Computed values

| compound | symmetry | system | method | remark | εs |
|---|---|---|---|---|---|
| triclinic Ag2GaBSSe3 | #1 | (001) biaxial strain, ε = +1% | DFT (PBEsol) | doubtful | 11.9 |